First-principles data

| Crystal | Case | Method | Remark | Solute segregation energy, referenced to a substitutional site in bulk Ru (negative values favour segregation) [eV] |
|---|---|---|---|---|
| Cl impurity at the (21-31) twin boundary of hcp Ru | substitutional at the most compressed Ru site, one solute per 0.93 nm² | r²SCAN | this method missed its lab check | -0.43 |